* Zr₅Si₂Bi (105) [I4/mcm]: r2SCAN meta-GGA γ_surf 1.61 J/m2